With r2SCAN, we obtain for diamond cubic Si a net magnetization of 0.00 Bohr magnetons per atom. With r2SCAN, we obtain for the (10-1) face of Dy5SiS5 (space group Cm) (remark: on the second side of (10−1), with the saddle 0.13 eV below the gas) an Ea(NH3(g) dissociative adsorption, r2SCAN) of 0.00 eV. Calculations on AlNi4 (space group P4/mmm) (elements: metals) with r2SCAN yield a lowest formation energy of an AB + BA antisite defect pair of 0.17 eV. Calculations on AlCl3 (space group Cmcm) with DD-RSH-CAM yield a computed Eg^dir − Eg (DD-RSH-CAM) of 0.05 eV. Calculations on Cd2HgSe2S (space group Imm2) with r2SCAN+rVV10 yield a shear modulus G of 14 GPa and a Young's modulus of elasticity of 39 GPa. Calculations on Zr2TcCo (space group Fm-3m) with r2SCAN yield a mass density of 8.25 g/cm³, a signed distance to the hull of all other phases (positive above) of -12 meV/atom, a cohesive energy per atom of 5.98 eV atom⁻¹ and a DOS at EF of 0.43 per eV per atom. Calculations on Ti8Ca7SrO24 (space group I-4m2) with HSE06 yield a computed fundamental gap including spin–orbit effects of 3.79 eV, a mass density of 4.21 g/cm³ and a signed distance to the hull of all other phases (positive above) of 17 meV/atom. Calculations on the (101) surface of TiPt2Cu (space group P4/mmm) with r2SCAN+rVV10 yield a specific surface energy of 2.08 J/m2. Calculations on AlIr4Ta3 (space group P4/mmm) with r2SCAN yield an E_form of -0.77 eV atom⁻¹. With HSE06, we obtain for MgSn2O5 (space group Cmcm) a net magnetization of 0.00 Bohr magnetons per atom. With r2SCAN, we obtain for Ba2P2S6 (space group P2_1/c) a mass density of 3.32 g/cm³, a signed distance to the hull of all other phases (positive above) of -66 meV/atom and a cohesive energy per atom of 4.25 eV atom⁻¹. With r2SCAN, we obtain for Ti2Rh5Al (space group Pbam) a mean atomic volume of 13.9 A^3/atom. With r2SCAN, we obtain for GaIr2La2 (space group Cmce) a shear modulus G of 21 GPa and a Young's modulus of elasticity of 60 GPa. Calculations on Zr3GeO (space group Cmcm) with r2SCAN yield a crystal elongation from the Wulff construction of 1.24, a flatness of the Wulff construction of 1.03, a Wulff area fraction of the main facet family of 41 %, a mean surface energy of the equilibrium morphology of 1.661 J/m2, a formation energy of a 5 nm nanoparticle of -1.394 eV atom⁻¹ and a sphericity of the Wulff shape of 0.93. Calculations on a neutral Se vacancy in Ga3CuAs2Se2 (space group P-4m2) with r2SCANh yield a change in total cell magnetization due to one vacancy of 0.00 μB. Calculations on GaSiTe (space group R-3m) with r2SCAN+D4 yield a mean atomic volume of 26.7 A^3/atom. Calculations on Heusler Ni2TiGa (space group Fm-3m) with r2SCAN yield a bulk modulus K of 185 GPa. Calculations on TiPt7 (space group Fm-3m) with r2SCAN yield a computed bandgap of 0.00 eV. With HSE06, we obtain for NbRbSBr4 (space group C2) a computed minimum direct band gap of 2.83 eV and a computed fundamental gap including spin–orbit effects of 2.67 eV. With r2SCAN, we obtain for BiBa3O6 (space group P2_1/c) an E_form of -2.13 eV atom⁻¹. With the study of adsorption in HSE06 (starting from r2SCAN's structures), we obtain for the (10-12) surface of SmCrTeO6 (space group P-31c) an adsorption energy E_ads of CO calculated with the HSE06 hybrid functional of -0.56 eV. Calculations on double perovskite ScCa2SbO6 with HSE06 yield a computed bandgap of 5.84 eV. Calculations on the (110) face of SnRh3B (space group P4/mbm) with r2SCAN yield a specific surface energy of 1.81 J/m2. Calculations on V2Mg3O8 (space group R-3m) with r2SCAN yield a mean atomic volume of 10.9 A^3/atom.